Compound  System  Functional  Remark  Result
B diffusion in fcc Cu (bulk)  -  RPBE  the same calculation in r2SCAN missed its lab check  ΔE$_{m}$, B interstitial 0.88 eV
OH-terminated α-cristobalite SiO$_{2}$(101) bearing 4.9 single Si–OH groups per square nanometer  O atom (in C10H10O3Y; bonded to 2 O) of the adsorbed product of the step O-Y(C5H5)2* + O3 → O-Y(C5H5)(C5H5O3)* (earlier: YCp3 binds at O-H and loses Cp as CpH), coverage 0.61 per nm²  HSE06 ΔSCF on r²SCAN+rVV10 geometries  its lab check passed, but had no case like this; the product may have lower forms; less sure, as electrons probably drifted into a level that the hole pulls down  binding energy E$_{b}$ of the oxygen 1s level with respect to the vacuum level of the surface without adsorbates (calibrated to one measured line) 540.13 eV; O 1s chemical shift referenced to the substrate's own O 1s line 2.18 eV